Computed values

amorphous InGaZnO_x (In/Ga/Zn molar ratio 1/4/1), Ga atom (neighbours O at 1.82, 1.82, 1.88 and 1.91 Å; nearest metal Ga at 2.83 Å; 2.61 Å from the defect) at interstitial H (charge +1; as a hydroxyl; nearest metals Zn at 2.4 Å, Ga at 2.6 Å, In at 2.7 Å, Ga at 2.9 Å and Ga at 3.3 Å) by r²SCAN (remark: not checked against measurements; a learned potential made the glass; without the cell's charged background, about 0.2 eV higher per unit of positive charge; with the core hole its sign may differ) => initial-state Ga 1s core-level binding energy shift relative to the Ga average in the defect-free film 0.28 eV, ΔE$_{B}$(Ga 1s, initial state) with respect to the same site in the defect-free cell 0.54 eV